DFT results

Q: What does CCSD(T)//ωB97X-D3(BJ) give for gaseous BH2I (name: iodoborane)?
A: The VIE is 9.90 eV and the ionization energy (adiabatic) is 9.82 eV.

Task: estimate the LDA result for Mg and Zr co-doped wurtzite AlN (25% and 25% of cation sites, respectively) (stress-free, one quasi-random Al24Mg12Zr12N48 cell) (remark: the same calculation in r2SCAN+rVV10 missed its lab check).
Answer: kt² 36.0 %

Q: What does scalar-relativistic r2SCAN give for an isolated neutral Mg–Sc atom pair (lowest electronic state found)?
A: The highest occupied molecular orbital (HOMO) energy at r = 1.6 Å is -2.89 eV, the highest occupied molecular orbital (HOMO) energy at r = 1.8 Å is -3.37 eV, the highest occupied molecular orbital (HOMO) energy at r = 2 Å is -3.43 eV, the highest occupied molecular orbital (HOMO) energy at r = 2.2 Å is -3.40 eV, the highest occupied molecular orbital (HOMO) energy at r = 2.4 Å is -3.47 eV and the highest occupied molecular orbital (HOMO) energy at r = 2.6 Å is -3.38 eV.

Q: What does ωB97M-V//ωB97X-D3(BJ) give for gaseous Ga(CH3CH)(C2H5)2?
A: The spin multiplicity of the ground state is 2.

Q: What does HSE06 give for $\mathrm{Nb_{i}}$ in Si-I (charge +1, spin 1, about C3v symmetry, nucleus: Si with 4 Si at 2.33 to 2.44 Å and 1 Nb at 2.49 Å, 2.49 Å from the atom with the most spin, mean of 3 alike) (remark: sensitive to the k-mesh; the isotropic part lacks core polarization)?
A: The isotropic HFCC of ²⁹Si is 16.1 MHz and the anisotropic ²⁹Si hyperfine constant b (A∥ = a + 2b) is 0.81 MHz.

Task: estimate the r2SCAN+rVV10 result for t-phase (P42/nmc) ZrO$_2$ with an uncompensated O-vacancy concentration of 4.69% of O sites (stress-free, Zr32O61 cell) (remark: not checked against measurements).
Answer: mean electronic dielectric constant 5.87

Task: estimate the LAK with a full core hole on r2SCAN geometries result for an O atom (neighbours Zn at 1.94 Å (which has 4 O), Zn at 1.94 Å (4 O), Zn at 1.94 Å (4 O), Zn at 2.27 Å (5 O)) in amorphous multicomponent oxide with In, Ga and Zn cations in a mole ratio of 1:1:4 (defect-free, quenched sample 3, 1 eV broadening, energy scale calibrated to ZnO's measured peak) (remark: such values missed their lab check; a learned potential made the glass).
Answer: onset energy of the oxygen K-edge NEXAFS spectrum at the 0.25 Mb level 531.50 eV, spectral centroid E$_c$ of the oxygen K-edge absorption in the range 528 to 548 eV 538.48 eV, location of the 1st of 2 maxima in the O K-edge absorption cross-section 533.2 eV and O K-edge XAS peak position (peak 2 of 2) 537.2 eV

Task: estimate the detailed balance with unit sticking on optB88-vdW//rev-vdW-DF2 result for CH2CHCHCCH2 adsorbed on Ni/Si-terminated NiSi(010) (axes b < a < c) (remark: the same calculation in rev-vdW-DF2 missed its lab check on binding energies).
Answer: log10 of the rate constant for desorption in s⁻¹ at 200 °C -14.1, log10 of the rate constant for desorption in s⁻¹ at 300 °C -8.1 and log10 of the rate constant for desorption in s⁻¹ at 400 °C -4.0

Task: estimate the r2SCAN result for the $\mathrm{H_{i}}$–$\mathrm{H_{i}}$ pair in wurtzite AlN (P6$_3$mc) (in its lowest form at each charge) (remark: the pair may not be bound; not checked against measurements).
Answer: (2−/0) level relative to the valence band maximum 3.61 eV, pressure coefficient of ε(0/-2) − E$_V$ 11 meV/GPa and d[E$_C$ − ε(0/-2)]/dP 31 meV/GPa

Q: What does detailed balance with unit sticking on r2SCAN+rVV10//rev-vdW-DF2 give for CH$_2$CCH$_2$ on the Al/Ir-terminated (110) surface of IrAl (remark: the same calculation in rev-vdW-DF2 missed its lab check on binding energies)?
A: The log10 of the rate constant for desorption in s⁻¹ at 200 °C is -2.8, the log10 of the rate constant for desorption in s⁻¹ at 300 °C is 0.7 and the log10 of the rate constant for desorption in s⁻¹ at 400 °C is 3.2.

Task: estimate the optB88-vdW//rev-vdW-DF2 result for adsorbed Al(CH$_3$)$_2$ on Ni(111) (remark: the same calculation in rev-vdW-DF2 missed its lab check; some starts fell apart, so it may be short-lived).
Answer: formation energy, ΔE$_{form}$, using solid Al, CH$_4$ gas and H$_2$ gas as references -0.34 eV

Task: estimate the PBEsol ΔSCF on r2SCAN+rVV10 geometries result for an N atom (in H6NSi3; bonded to 3 Si, and to Mo of the surface) of reacted trisilylamine (split into H7NSi3 (on Mo) and 2 × H (on Mo)) on bare Mo(110) (coverage 0.89 per nm²) (remark: not checked against measurements; other products may be lower).
Answer: E$_B$(N 1s) + Φ(adsorbate-free surface) − E$_B$(N 1s of N bonded to 3 Si in gas-phase SiH$_3$(NSi$_2$H$_6$)) -1.80 eV